DFT results

Calculations on an In atom (bonded to 5 O; 3.32 Å from the defect) at an O vacancy holding one H (charge -1; as H on metal; the missing O was bonded to 2 In and 1 Ga; nearest metals Zn at 1.7 Å, In at 2.0 Å, In at 2.5 Å, Zn at 3.0 Å and Ga at 3.5 Å) in a-InGaZnO4 (cooling rate 270 K/ps) with LAK on r2SCAN geometries (remark: such values missed their lab check, which had only other elements; a learned potential made the glass; it may ionize in a larger cell; metals trap two of the electrons, and in HSE06 such forms are almost never as stable as charge +1) yield a quadrupole coupling C_Q of ¹¹⁵In of 217 MHz.